With r2SCAN meta-GGA, we obtain for an O atom (neighbours Ga at 1.81 Å (which has 5 O), Zn at 1.93 Å (4 O), In at 2.15 Å (5 O); 2.72 Å from the defect) at an O vacancy holding two H (charge 0; as two H on metals; the missing O was bonded to 2 In, 1 Ga and 1 Zn; nearest metals Zn at 2.1 Å, In at 2.2 Å, Ga at 2.3 Å, In at 2.4 Å and In at 3.3 Å) in a-In–Ga–Zn–O with cation ratio In:Ga:Zn = 1:2:1 (remark: not checked against measurements; a learned potential made the glass; with the core hole its sign may differ) an initial-state O 1s core-level binding energy shift relative to the O average in the defect-free film of -0.54 eV and an initial-state O 1s core-level shift (CLS) from the same atom's binding energy in the pristine structure of -0.27 eV.

With LAK on r²SCAN geometries, we obtain for an O atom (bonded to 3 In; 3.13 Å from the defect) at an O vacancy (charge 0; the missing O was bonded to 2 In and 2 Ga; nearest metals In at 2.0 Å, Ga at 2.0 Å, Ga at 2.4 Å, In at 2.9 Å and In at 3.4 Å) in amorphous In-Ga-O with In:Ga = 1:1 (remark: such values missed their lab check; a learned potential made the glass) a ¹⁷O quadrupolar coupling constant C_Q of 4.08 MHz.

With a mean-field microkinetic model on optB88-vdW//rev-vdW-DF2 (worse than guessing on published processes), we obtain for thermal ALD of ScSi on Sc/Si-terminated ScSi(010) (axes c < a < b) from ScBr3, then SiHCl3, then H2 (doses: 10 Pa for 2 s then 100 Pa for 10 s then 100 Pa for 10 s, with 5 s purges) (remark: this model missed its lab check; depends on steps whose barriers are unknown; the model has no silicide that is richer in Si; some by-products' volatility is assumed; saturation is unsure, as dense layers rebuild the surface; no growth of ScSi, with solid ScCl3 favoured; that may be false, as this functional puts deposition too far uphill) a net growth per cycle (GPC) of Sc at 100 °C of 0.00 atoms/nm², a net growth per cycle (GPC) of Sc at 200 °C of 0.00 atoms/nm² and a net growth per cycle (GPC) of Sc at 300 °C of 0.015 atoms/nm².

Calculations on C on Si's site near the interface of SiO2 on the polar faces of 4H-SiC (2.3 Å into the amorphous SiO2 from interface 2, the C face, (000-1), of 4H-SiC against SiO2, at a site bonded to 4 O) with HSE06 hybrid DFT (remark: one site in one model; a metastable level; includes a wider rearrangement of the stack; involves a charge that breaks a bond of the interface's own; not converged with the cell's size; this method missed its lab check) yield an E_opt(-1 → -2) above E_V of 4H-SiC of 2.95 eV, a reorganisation energy released in charge state -2 after vertical charge transition from -1 of 0.46 eV, an E_opt(-2 → -1) above E_V of 4H-SiC of 1.77 eV, a reorganisation energy released in charge state -1 after vertical charge transition from -2 of 0.72 eV and a ΔQ (-1/-2) of 2.3 amu^½ Å.

With HSE06 hybrid DFT, we obtain for Be_Ga in monoclinic Ga2O3 (charge 0, spin 1/2, on the Ga site with 4 O at a mean 1.84 Å, about Cs symmetry, nucleus: O with 1 Be at 1.98 Å and 2 Ga at 2.09 Å, with the most spin) a p-projected spin magnetization within the atom's PAW sphere of 0.725 electrons.

Calculations on an O atom (bonded to 1 In and 2 Ga; 2.26 Å from the defect) at interstitial H (charge -1; as a hydroxyl; nearest metals Ga at 2.6 Å, Ga at 2.7 Å, Ga at 2.8 Å, Ga at 2.9 Å and Ga at 3.0 Å) in amorphous In-Ga-O with In:Ga = 1:5 with r2SCAN meta-GGA (remark: such values missed their lab check; a learned potential made the glass; metals trap two of the electrons, and in HSE06 such forms are almost never as stable as charge +1; includes a lasting rearrangement of the glass) yield a ¹⁷O quadrupolar coupling constant C_Q of 4.85 MHz and a quadrupolar asymmetry of 0.10.

With ωB97X-D3(BJ), we obtain for gaseous BMe2(SiMe3)⁺ (doublet, cation of: dimethyl(trimethylsilyl)borane) a ZPE correction of 5.098 eV.

Calculations on Mg interface diffusion at the Cu(111) ∥ α-Al2O3(0001) CSL interface (Al-terminated) (matched at 13:4 surface cells, rotated by 13.9°, Al2O3 strained by -4.2% and -4.2%) with r2SCAN meta-GGA (remark: this method missed its lab check; an idealized interface; metastable, as the host can rebuild around the defect; the cell's two interfaces act on each other across the thin layer) yield an E_a along [-101], with any defect formation energy included of 1.74 eV, an E_a along [1-21], with any defect formation energy included of 1.74 eV, a change in diffusion activation energy from bulk to boundary (direction of lowest activation energy) of -0.05 eV and an activation energy in the easiest direction minus the bulk value, plus the segregation energy of -2.30 eV.

With HSE06 + one-dimensional multiphonon theory, we obtain for Ga_Si in 3C-SiC (net spin 1 μB at charge 0 and 0 μB at charge -1) (remark: other routes probably dominate; such values missed their lab check badly, and real capture can be far faster) a σ_n(T = 300 K) for direct multiphonon capture of an electron at a defect of charge 0 of 3.1e-24 cm², a σ_n(T = 450 K) for direct multiphonon capture of an electron at a defect of charge 0 of 2.8e-23 cm², an electron capture coefficient C_n at 300 K by direct multiphonon capture, initial charge state 0 of 6.5e-17 cm³/s and an apparent activation energy for thermally activated electron capture, from σ_n(T) near 300 K, capture at charge 0 of 0.11 eV.

With transition-state theory with Eckart tunneling on PBE0-D3(BJ)//ωB97X-D3(BJ), we obtain for the gas-phase protolysis SiBr4 + (CH3)3CNH2 → SiBr3NHC(CH3)3 + HBr (remark: the same calculation in ωB97M-V missed its lab check on rates) a log₁₀ of the second-order rate constant (cm³ molecule⁻¹ s⁻¹) in the infinite-pressure limit at 100 °C of -20.0, a log₁₀ of the second-order rate constant (cm³ molecule⁻¹ s⁻¹) in the infinite-pressure limit at 200 °C of -19.1, a log₁₀ of the second-order rate constant (cm³ molecule⁻¹ s⁻¹) in the infinite-pressure limit at 300 °C of -18.4 and a log₁₀ of the second-order rate constant (cm³ molecule⁻¹ s⁻¹) in the infinite-pressure limit at 400 °C of -18.0.

With r²SCAN with HSE06 band edges, we obtain for Ti_Al in rhombohedral AlLaO3 [R-3c] (in the growth that favours it most, with chemical potentials relative to the elements of -0.74 eV for Ti and -1.19 eV for Al) (remark: not checked against measurements) a ΔE_f(q = +1) with the Fermi energy at the VBM of -3.79 eV, a ΔE_f(q = 0) with the Fermi energy at the VBM of 0.54 eV, a ΔE_f(q = -1) with the Fermi energy at the VBM of 5.78 eV and a formation energy (E_F = E_g/2) of -1.13 eV.

With r2SCAN meta-GGA, we obtain for an In atom (bonded to 5 O and 1 H; to 5 O without the defect; 2.00 Å from the defect) at an O vacancy holding two H (charge +2; as one H on metal and a hydroxyl; the missing O was bonded to 2 In and 1 Zn; nearest metals Zn at 1.9 Å, In at 2.0 Å, In at 2.0 Å, In at 3.2 Å and Zn at 3.9 Å) in amorphous In-Zn-O with In:Zn = 1:2 (remark: such values missed their lab check, which had only other elements; a learned potential made the glass) a ¹¹⁵In quadrupole coupling C_Q (eQV_zz/h) of 156 MHz and a quadrupolar asymmetry of 0.33.

With DD-r²SCAN, we obtain for Mg on Sc's site next to N on O's site in cubic Sc2O3 [Ia-3] (in its lowest form at each charge) (remark: not checked against measurements) a charge-state transition level (2+/+) referenced to the VBM of 2.67 eV, a pressure derivative of the (+2/+1) level position above the valence-band maximum of -24 meV/GPa and a pressure coefficient of E_C − ε(+2/+1) of 32 meV/GPa.

With rev-vdW-DF2//r²SCAN+rVV10, we obtain for the ligand transfer F* + SiBr(CH3)3 → Br* + SiF(CH3)3, which hands Br to a top Li atom (originally bonded to 5 F) on LiF(100) (1.18 nm² cell) (remark: not checked against measurements) an energy of adsorption before the reaction step (negative if bound) of -0.24 eV, an energy of the adsorbed product state with respect to the separated reactants of 0.37 eV and a ΔE_r between separated reactants and separated products, surface in its lowest-lying structure found of 0.03 eV.

With r²SCAN ΔSCF on r²SCAN+rVV10 geometries, we obtain for a C atom (bonded to 3 H and N; one of 4 alike) of intact adsorbed Zr(NEtMe)4 on clean (010) face of orthorhombic NiSi (Pnma, shortest axis b) (coverage 0.44 per nm²) (remark: its lab check passed, but had no case like this; the thin slab distorts; the surface is metastable, as it has a lower form; partly dissociated, with a bond stretched by over 18%) an E_B(C 1s) (E_F = 0, calibrated to one experimental line) of 285.31 eV.

With transition-state theory with Eckart tunneling on r²SCAN-D4//ωB97X-D3(BJ), we obtain for the gas-phase ligand exchange SiH2Cl2 + Si(CH3)3(N(CH3)2) → SiHCl2N(CH3)2 + SiH(CH3)3 (remark: not checked against measurements; part of the path wasn't followed, so the barrier may be higher) a log₁₀ of the second-order rate constant (cm³ molecule⁻¹ s⁻¹) in the infinite-pressure limit at 100 °C of -29.2, a log₁₀ of the second-order rate constant (cm³ molecule⁻¹ s⁻¹) in the infinite-pressure limit at 200 °C of -26.5, a log₁₀ of the second-order rate constant (cm³ molecule⁻¹ s⁻¹) in the infinite-pressure limit at 300 °C of -24.8 and a log₁₀ of the second-order rate constant (cm³ molecule⁻¹ s⁻¹) in the infinite-pressure limit at 400 °C of -23.5.